## bare NiSi (010) substrate (Pnma axes, b < a, c), surface Si atom (bonded to 4 Ni and Si, and to O of the adsorbate; level with the adsorbate-free surface's top heavy atom) beside intact adsorbed H2O, coverage 0.89 per nm²
r2SCAN on r2SCAN+rVV10 geometries results
remark: the thin slab distorts; the surface is metastable, as it has a lower form
net Bader charge of the silicon atom in the ground state: 0.71 e
Bader atomic charge q(Si) in the core-hole final state, hole charge counted: -0.01 e

## isolated neutral He–Ir atom pair, lowest electronic state found, relative to the separate atoms
scalar-relativistic Hartree-Fock results
remark: not checked against measurements; lacks spin-orbit coupling, which matters here
interaction energy at a separation of 2 Å: 0.751 eV
interaction energy at a separation of 2.2 Å: 0.567 eV
interaction energy at a separation of 2.4 Å: 0.427 eV
interaction energy at a separation of 2.6 Å: 0.270 eV
interaction energy at a separation of 2.8 Å: 0.168 eV

## wurtzite BeO (P63mc), Sb on Be's site, charge +1, no free-carrier scattering, 1e20 defects/cm³
r2SCAN + T-matrix and Boltzmann transport results
remark: this method missed its lab check on dopants that give free carriers
average phonon-defect relaxation rate 1/τ at 3 THz, mass mismatch only: 26 ns⁻¹
average phonon-defect relaxation rate 1/τ at 4 THz, mass mismatch only: 430 ns⁻¹
average phonon-defect relaxation rate 1/τ at 6 THz, mass mismatch only: 130 ns⁻¹
average phonon-defect relaxation rate 1/τ at 8 THz, mass mismatch only: 56 ns⁻¹
average phonon-defect relaxation rate 1/τ at 12 THz, mass mismatch only: 48 ns⁻¹
average phonon-defect relaxation rate 1/τ at 16 THz, mass mismatch only: 58 ns⁻¹

## AuCu3-type LaSn3, r2SCAN structure
r2SCAN+SOC results
Fermi velocity averaged over the Fermi surface: 9.46 ×10⁵ m/s

## isolated neutral Zr–Nb atom pair, lowest electronic state found, relative to the separate atoms
scalar-relativistic r2SCAN results
remark: not checked against measurements; r2SCAN's free Zr atom has a configuration that isn't the lowest in CCSD(T)
interaction energy at a separation of 1 Å: 190.5 eV
interaction energy at a separation of 1.1 Å: 117.3 eV
interaction energy at a separation of 1.2 Å: 72.02 eV
interaction energy at a separation of 1.3 Å: 43.18 eV
interaction energy at a separation of 1.4 Å: 24.91 eV
interaction energy at a separation of 1.5 Å: 13.34 eV

## alpha-Al2O3 (No. 167), (V_Al–N_O) defect complex, charge -1, spin 1/2, about C1 symmetry, nucleus: O with 3 Al at 1.76 to 1.83 Å, 2.76 Å from the atom with the most spin
HSE06 hybrid DFT results
isotropic hyperfine parameter a for ¹⁷O: -2.83 MHz
anisotropic ¹⁷O hyperfine coupling constant b (A∥ = a + 2b): -2.06 MHz
¹⁷O NQCC: 3.09 MHz
η: 0.64
spin density integrated over the atom's Voronoi cell: 0.011 electrons
p-projected spin magnetization within the atom's PAW sphere: 0.009 electrons

## reaction CCHC* → CHC* + C* on Ru(0001) precovered with 3.9 CN per nm², 1.02 nm² cell
r2SCAN+rVV10//rev-vdW-DF2 results
remark: not checked against measurements; the layer rearranges into a higher form than its reference, and a lower one may exist
reaction energy for separately adsorbed reactants and products: 0.10 eV

## amorphous HfO2 with an initial OH coverage of 6.7 nm⁻², after substitution of 5.0 OH/nm² by F, 1.20 nm² cell
r2SCAN+rVV10 results
remark: a rebuilt layer, which a real surface needn't reach; from a provisional projection; one patch of a glass that a learned potential made
initial mean ICOHP of intact Hf–O backbonds, surface Hf later bonded to 1 added F: -4.24 eV
⟨ICOHP⟩ of intact Hf–O backbonds, after modification, surface Hf with 1 added F: -4.44 eV

## perovskite SrHfO3 with 2 Y substituting for Sr and 1 Sr vacancy per 8 formula units, lowest arrangement found, stress-free, space group Pm, pseudocubic axes a ≤ b ≤ c, single domain at 0 K and fixed strain
DFT (PBEsol) results
remark: the same calculation in r2SCAN+rVV10 missed its lab check
average total (electronic + ionic) dielectric constant: 25.3
a-axis static dielectric constant: 28.4
εb(0): 24.4
static permittivity εc: 23.0

## the gas-phase reaction SiCpH3 → SiCpH2 + H
a collision-limit estimate on CCSD(T)//PBE0-D3(BJ) results
remark: not checked against measurements
log₁₀ of the upper-bound high-pressure-limit rate coefficient in s⁻¹ at 200 °C: -25.3
log₁₀ of the upper-bound high-pressure-limit rate coefficient in s⁻¹ at 300 °C: -17.9
log₁₀ of the upper-bound high-pressure-limit rate coefficient in s⁻¹ at 400 °C: -12.7

## low-density amorphous InGaZnO4 (5.24 g/cm³), Ga atom (bonded to 4 O at 1.82 to 1.87 Å) (the higher in coupling of 2 such), defect-free, quenched sample 6
r2SCAN with semicore states results
remark: such values missed their lab check; a learned potential made the glass
⁷¹Ga C_Q: 17.3 MHz

## single Ru adatom on Ta(110) with In in a quarter of its top layer
transition-state theory on RPBE with r2SCAN+rVV10's prefactor results
remark: not checked against measurements; the added element's arrangement is assumed
single-path hopping rate in the most favorable direction at 25 °C: 1.2e-16 s⁻¹
single-path hopping rate in the most favorable direction at 100 °C: 6.2e-11 s⁻¹
single-path hopping rate in the most favorable direction at 250 °C: 0.00020 s⁻¹
single-path hopping rate in the most favorable direction at 400 °C: 0.78 s⁻¹